Simulation summary

tetragonal Fe₂Rh₄GaAl [P4/mmm, #123]
functional: r2SCAN
Fermi-level DOS projected onto Fe 3d orbitals (per eV per Fe atom): 1.43
Fermi-level DOS projected onto Rh 4d orbitals (per eV per Rh atom): 0.94
Fermi-level DOS projected onto Ga 4s orbitals (per eV per Ga atom): 0.015
Fermi-level DOS projected onto Ga 4p orbitals (per eV per Ga atom): 0.21
Fermi-level DOS projected onto Al 3p orbitals (per eV per Al atom): 0.18

monoclinic Y₄AgTe₂Se [P2/m, #10]
functional: r²SCAN+rVV10
C46: 20.9 GPa

rhombohedral Ca₃YRh₈ [R3m, #160]
functional: r2SCAN
C_abs/V of a small sphere in water (400–700 nm): 17 μm²/μm³
C_abs/V of a small sphere in water (700–1350 nm): 2.6 μm²/μm³

Zr6PtGe2 [P-62m]
functional: r2SCAN
DOS(E_F): 0.88 per eV per atom

orthorhombic Sc₄GaTe [Pnma, #62]
functional: r2SCAN
cell volume per atom: 22.3 Å³/atom

tetragonal Cs₂CaNb₂O₇ [I4/mmm, #139]
functional: r²SCAN shifted to the HSE06 gap
refractive index n (λ → ∞): 2.05
electronic dielectric constant: 4.20
index of refraction n for 589 nm light: 2.11
long-wavelength refractive-index anisotropy: 0.056
birefringence value (Δn) at λ = 589 nm: 0.054
Abbe's number: 24

tetragonal LiBa₂AgO₄ [P4/mmm, #123]
functional: r²SCAN shifted to the HSE06 gap
calculated blueshift of the absorption onset from the bandgap: 0.64 eV
direct optical absorption onset E_onset at 10 μm⁻¹: 3.17 eV
linear absorption coefficient (direct transitions, 589 nm): 0.00 per μm
theoretical maximum power conversion efficiency of a 0.5 μm thick solar cell from direct absorption: 6.4 %

rhombohedral Rb₆SnBr₈ [R-3, #148]
functional: r2SCAN
E_g (r2SCAN, no SOC): 3.82 eV